Computed values

Formula	Space group	System	Theory	Remark	net spin moment [Bohr magnetons per atom]
Ti$_{2}$Cu$_{3}$	I4/mmm, #139	shear strain of +1.5% between the [001] and [100] directions	DFT (PBEsol)	-	0.15
ordered MoTaS$_{2.5}$Te$_{1.5}$	P3m1, #156	-	HSE06 hybrid DFT	doubtful	0.14
SnReTe$_{4}$	C2/m, #12	-	DFT-LDA	-	0.08
Rb$_{2}$MgMnF$_{6}$	Fm-3m, #225	in the ferromagnetic phase	DFT (PBEsol)	-	0.50
Cr$_{2}$MnFeO$_{6}$	C2/c, #15	-	PBE+U	-	0.30
PtFe$_{2}$Ni$_{5}$	Cmmm, #65	-	r2SCAN meta-GGA	-	1.26
Y$_{2}$FeC$_{2}$	C2/m, #12	(001)-plane biaxial strain: +1.5%	DFT (PBEsol)	-	0.14
MgMnCu$_{4}$Zn$_{2}$	P4/mmm, #123	(100)-plane biaxial strain: -1.5%	DFT (PBEsol)	-	0.00
MnCo3Pt2Ni2	P-4m2	-	r2SCAN meta-GGA	-	1.44
Cr$_{2}$Al	P-3m1, #164	parallel magnetic moments	OFR2	-	0.00
PrSCl	P4/nmm, #129	shear strain of +2.4% between the [110] and [001] directions	TASK	-	0.67
Co$_{5}$Fe	Cmmm, #65	-	HSE06 hybrid DFT	-	2.09
Hf2SnV2S10	P-3m1	-	HSEsol	-	0.13
K$_{2}$MnSe$_{2}$	Ibam, #72	-	DFT-LDA	not the ground state	1.00
MnWCo$_{3}$	Cc, #9	-	GAM	-	1.15
Co$_{3}$Zn$_{2}$B$_{2}$	Cmmm, #65	AFM stacking of FM (100) layers	HSE06 hybrid DFT	-	0.00